Computed values

Formula & Space group & Theory & Remark & net magnetic moment μ [μB/atom] \\
\hline
RbNa2CoO2 & I4/mmm & r2SCAN meta-GGA & - & 0.0 \\
NaLiMg2N2 & P21/m & r2SCAN meta-GGA & - & 0.0 \\
Lu2W3O12 & P-4m2 & DFT (PBE) & - & 0.0 \\
Fr2Rb2V3F10 & #12 & r2SCAN+U & - & 0.0 \\
La2LuTiO6 & #14 & r2SCAN meta-GGA & - & 0.1 \\
TmIr2PtB & #123 & DFT (PBE) & 4f moments left out & 0.0 \\
TlNbOBr4 & #5 & r2SCAN+rVV10 & - & 0.0 \\
KAgSe & I4/mmm & DFT (PBE) & - & 0.0 \\
Y2ScTl3 & P-3m1 & r2SCAN meta-GGA & - & 0.0 \\
EuTa4N5 & #194 & r2SCAN meta-GGA & - & 0.0 \\
Yb3PbB & Pm-3m & r2SCAN meta-GGA & - & 0.3 \\
PbCu(OH)4 & #1 & r2SCAN meta-GGA & the magnetic order is undecided & 0.1 \\
KMnO2 & #31 & r2SCAN+rVV10 & - & 0.0 \\
Ni2Be2Si & #116 & r2SCAN meta-GGA & - & 0.0 \\
GdPd2Si2 & I4/mmm & r2SCAN meta-GGA & - & 0.0 \\
LiWN2 & #194 & r2SCAN meta-GGA & - & 0.1 \\